formula & symmetry & theory & calculated band gap [eV] \\
\hline
rhombohedral Bi$_2$Ge$_5$As$_2$Te$_{11}$ & R3m & hybrid DFT (HSE06) & 0.41 \\
rhombohedral OsCs$_2$O$_4$Cl$_2$ & R3m & DD-r²SCANH with spin-orbit coupling & 4.31 \\